Calculations on N_O in amorphous In-Ga-Zn-O (In:Ga:Zn = 5:1:6) (charge +1, as N bonded to an O, with O bonded to In at 2.16 Å, In at 2.36 Å, and N bonded to In at 2.17 Å, In at 2.20 Å, In at 2.22 Å) with r²SCAN (remark: a learned potential made the glass) yield a r(O–N) of 1.483 Å, a harmonic wavenumber of the highest localised defect vibration (host immobilised) of 846 cm^-1, a Bader charge of that O of -0.87 e and a Bader charge of that N of -0.87 e.

With r²SCAN+rVV10, we obtain for the etch step (*Si)3SiF + F2(g) → (*Si)2SiF2 + *SiF (F2 breaking the Si-Si back bond) on Si(111) with every top Si atom bearing a single H (1.15 nm^2 surface supercell) a length of the new Si-F bond in the product (shorter of two) of 1.61 Å and a length of the new Si-F bond in the product (longer of two) of 1.66 Å.